We ran MACE-MPA-0 (machine-learned potential) on TiCoNi2Al2 in #38 and found that its formation energy is -0.55 eV/atom.